Simulation summary

bare Ni(111), ordered monolayer of the thiol C11H25NS (R-SH → RS* + ½ H2, R = 11-aminoundecyl), 3.85 molecules per nm², 1 per cell | optB88-vdW on rev-vdW-DF2 geometries (remark: not checked against measurements) | reaction energy per molecule relative to the uncoated surface and gas-phase molecules (negative = favorable): -2.91 eV